Calculated properties

* Ca1 Co1 Cu1 Ti1 V1 (space group P3m1): r2SCAN meta-GGA ρ_calc 4.49 g/cm3, energy relative to competing phases 90 meV/atom, cohesion energy 4.13 eV/atom, DOS at the Fermi level 0.64 per eV per atom
* Ga8 Si1 (space group P2₁/c): r2SCAN meta-GGA total magnetic moment per atom 0.00 μ_B/atom
* Cu2 Ni1 O3 (space group P1̄): r2SCAN+U formation enthalpy -0.92 eV/atom
* As1 Co1 V1 (space group Pnma): r2SCAN meta-GGA shear modulus μ 107 GPa, modulus of elasticity 266 GPa
* La2 Sb4 Sr3 (space group P2₁/c): r2SCAN meta-GGA calculated energy band gap 0.59 eV
* Au1 Cu1 Ni1 Se1 (space group Immm): r2SCAN+rVV10 total magnetic moment per atom 0.00 μ_B/atom
* Li₂C₂O₄·10H₂O (space group P1̄): r2SCAN+rVV10 shear modulus μ 12 GPa, modulus of elasticity 32 GPa
* B1 W4 (space group I4̄m2): r2SCAN meta-GGA ρ_calc 18.10 g/cm3, energy relative to competing phases 13 meV/atom, cohesion energy 7.76 eV/atom, DOS at the Fermi level 0.35 per eV per atom